When the etch step (*Si)2(*SiH)Si(NH2) + HCl(g) → (*Si)2(*SiH)SiCl + NH3(g) (HCl replacing NH2) on Si(100)-(2×1), with one NH2 and one H on each dimer, and every NH2 on the same side of the row (1.18 nm² cell) is calculated with r2SCAN+rVV10 (remark: the saddle covers only a later part of the step), the difference in outward supercell dipole between the transition state and the starting surface (TS minus surface) is -0.08 e Å, the Hirshfeld charge at the saddle point on the Si atom taking part in the reaction is 0.12 e, the Hirshfeld charge at the saddle point on the N atom taking part in the reaction is -0.23 e, the Hirshfeld charge at the saddle point on the Cl atom taking part in the reaction is -0.14 e and the Hirshfeld charge at the saddle point on the H atom taking part in the reaction is 0.11 e.